Crystal & Symmetry & Theory & Result \\
\hline
Ac$_2$TiN$_3$H & Immm & r2SCAN meta-GGA & hole eff. mass (c direction) 0.46 m_0; hole effective mass along b 0.55 m_0; hole effective mass along [100] 1.3 m_0 \\
Ba$_4$Fe$_2$PtO$_{10}$ & Cmce & r2SCAN+U & hole eff. mass (c direction) 2.1 m_0; hole effective mass along [100] 3.5 m_0; hole effective mass along b 8.2 m_0 \\
RbFeF$_4$ & Pmmn & r2SCAN+U & hole effective mass along b 5.7 m_0; hole effective mass along [100] 8.5 m_0; hole eff. mass (c direction) 22 m_0 \\
Ca$_2$PBr & R$\bar{3}$m & r2SCAN+rVV10 & hole effective mass in the ab plane 1.7 m_0; hole eff. mass (c direction) 3.3 m_0 \\
Rb3LiPa3S8 & R-3m & r2SCAN+rVV10 & hole effective mass in the ab plane 7.5 m_0 \\
Sr8La3Ru3O21 & P1 & r2SCAN meta-GGA & hole effective mass at 3° from the b axis 33 m_0 \\
Co$_3$O$_2$F$_4$ & P2$_1$/c & r2SCAN+U & hole effective mass at 3° from the c axis 7.0 m_0; hole effective mass along b 13 m_0; valence-band hole effective mass at an angle of 3° to the reciprocal axis a* 19 m_0 \\
Cs$_4$Cu$_6$S$_5$ & P31m & r2SCAN+rVV10 & hole effective mass in the ab plane 2.5 m_0; hole eff. mass (c direction) 7.7 m_0 \\
Ba$_2$LaMoO$_6$ & P2$_1$/c & r2SCAN+U & valence-band hole effective mass at an angle of 4° to the reciprocal axis c* 3.0 m_0; hole mass 4° off the a-axis 6.8 m_0; hole effective mass along b 12 m_0 \\
Fe$_4$Ti$_2$O$_9$ & P$\bar{1}$ & r2SCAN+U & hole mass 12° off the a-axis 8.6 m_0; valence-band hole effective mass at an angle of 15° to the reciprocal axis c* 15 m_0; hole effective mass at 10° from the b axis 45 m_0 \\
YPoBr & Pmmn & r2SCAN+rVV10 & hole effective mass along [100] 0.20 m_0; hole effective mass along b 0.51 m_0; hole eff. mass (c direction) 8.2 m_0 \\
C$_{16}$H$_{18}$CuO$_{10}$ & P$\bar{1}$ & r2SCAN+rVV10 & hole effective mass along b 9.4 m_0 \\